Computed values

At the DFT-PBEsol level, Mg diffusion along the Σ17 (410)[001] symmetric tilt grain boundary in fcc Cu (remark: the same calculation in r2SCAN missed its lab check) shows a diffusion barrier of the Mg_CuV_Cu pair along [001] of 1.33 eV and a diffusion barrier of the Mg_CuV_Cu pair along [1-40] of 1.85 eV.